{"formula": "elemental silicon-I", "case": "substitutional Pt, ground-state structure at each charge state q", "expt.": "Si (Fd-3m): defect level above the valence band 0.42 eV (for Pt, acceptor)", "xc": "HSE06", "remark": "the spin is unsure", "E(-/0) - E_VBM [eV]": 0.90, "∂(ε(0/-1) − E_VBM)/∂P [meV/GPa]": 2, "d(EC − ET)/dp, 0/-1 level [meV/GPa]": -19}
{"formula": "single I atom bound to the Al/Ni-terminated NiAl(110) slab already bearing 10.7 O adatoms per nm²", "case": "surface cell area 0.94 nm²", "xc": "rev-vdW-DF2", "remark": "this method missed its lab check on clean surfaces; the surface itself rearranges", "binding energy to the surface (negative if bound) [eV]": -2.43, "adsorption energy difference from the bare surface (positive if weaker) [eV]": 0.31}